FePd6Zn5 in C2/m, no. 12, (100) surface plane, 13.0 Å film; HISS; calculated band gap 0.00 eV
Mg6STe4Se in C2; PET-OMat-S (machine-learned potential) (remark: doubtful: the cell and its end members may not have kept one structure); energy of mixing from Mg6SSe5 and Mg6STe5 in the C2/m structure 11.18 meV/atom